DFT results

* Y6CSe2S3 (space group C2/m): DFT (r2SCAN) occupied S 3p band centre relative to EF -5.28 eV
* Au5Ge2Te7 (space group C2): r²SCAN+rVV10 occupied Te 5s band centre relative to EF -11.87 eV, Te 5p electron count per atom (filled states) 4.3, occupied Te 5p band centre relative to EF -3.48 eV
* La3AuC (space group C2/m): DFT (r2SCAN) occupied C 2p band centre relative to EF -1.76 eV
* AuIn3Sn2S8 (space group R3m): DFT (r2SCAN) occupied Sn 5s band centre relative to EF -6.99 eV, Sn 5p electron count per atom (filled states) 1.8, S 3p electron count per atom (filled states) 4.6, occupied S 3p band centre relative to EF -3.71 eV
* UCoP2 (space group P4/nmm): DFT (r2SCAN) occupied P 3p band centre relative to EF -4.11 eV
* Cr4PuSe8 (space group R-3m): DFT (r2SCAN) occupied Se 4p band centre relative to EF -2.77 eV
* Na4AuPu3S8 (space group C2/m): DFT (r2SCAN) occupied S 3p band centre relative to EF -2.86 eV
* In5Bi2Te (space group Cm): r²SCAN+rVV10 occupied Bi 6p band centre relative to EF -2.81 eV, Te 5s electron count per atom (filled states) 1.7, occupied Te 5s band centre relative to EF -11.55 eV, Te 5p electron count per atom (filled states) 4.2, occupied Te 5p band centre relative to EF -3.20 eV